Calculations on SnSi₃S₈ (P4̄, tetragonal) with r2SCAN meta-GGA (remark: doubtful) yield a hole mass (harmonic mean over directions) of 1.349 m_e.

With DFT (PBEsol), we obtain for Zr₄Fe₂Pd₂Bi₃Sb (C2, monoclinic) a hole mass (harmonic mean over directions) of 1.272 m_e, a shear modulus (Hill average) of 57.71 GPa, a Young's modulus (Hill average) of 150.8 GPa, a Poisson's ratio (Hill average) of 0.306 and a longitudinal speed of sound in a polycrystal of 4.610 km/s.